{"formula": "Mo6CaS8", "sg": "R-3", "case": "-1.6% uniaxial strain along [0001]", "xc": "PET-OMat-S (machine-learned potential)", "energy relative to the unstrained structure [meV per atom]": 1.945, "axial stress under uniaxial loading (tensile positive) [GPa]": -2.284}